## TiZrN$_{2}$ (space group C2/m, monoclinic), (010) face, 7.8-Å-thick slab
r2SCAN results
surface energy σ: 2.79 J m⁻²

## Ag$_{2}$Sc$_{2}$C (space group R$\bar{3}$m, rhombohedral)
optB86b-vdW results
remark: doubtful: it includes the strain energy of another functional's geometry
E$_{form}$: -0.36 eV per atom

## Zn$_{8}$SSe$_{7}$ (space group P1, triclinic), Fe on the Zn site ($\mathrm{Fe_{Zn}}$) (site 3 of 6), 1-in-24 replacement
r2SCAN results
a-axis lattice constant: 6.884 Å
lattice parameter b: 7.650 Å
lattice constant c: 7.643 Å
mean distance between the dopant and its 4 nearest neighbours: 2.451 Å
volumetric strain based on volume per atom: 0.080 %

## Zn$_{2}$Cd$_{3}$Se$_{4}$Te (space group R3m, rhombohedral), neutral Zn vacancy ($\mathrm{V_{Zn}}$) (next to 4 Se), 40-atom cell, μ$_{i}$ = μ$_{i}$(pure element)
LDA results
remark: doubtful: it includes the strain energy of another functional's geometry
ΔE$_{f}$: 2.99 eV

## RuPd$_{3}$La$_{2}$Ge$_{4}$ (space group P$\bar{4}$m2, tetragonal), neutral Ge vacancy ($\mathrm{V_{Ge}}$) (site 1 of 3), 30-site supercell
r2SCAN results
average outward displacement of the defect's nearest neighbors: -0.054 Å
maximum displacement of a host atom from its unrelaxed position: 0.056 Å

## MoOBr4 (space group I4), neutral O vacancy, 30-atom cell
r2SCAN+rVV10 results
calculated maximum gap around the Fermi energy: 0.606 eV
calculated highest occupied to lowest unoccupied eigenvalue gap: 0.000 eV

## In8P7As (space group Amm2)
r2SCAN results
calculated maximum gap around the Fermi energy: 0.887 eV
calculated highest occupied to lowest unoccupied eigenvalue gap: 0.887 eV

## CsNaCd2Sb2 (space group P-3m1), (11-20) surface, 4.8 Å film
HSE06 results
remark: doubtful: this k-mesh is coarse for a metal
electron affinity (EA): 2.54 eV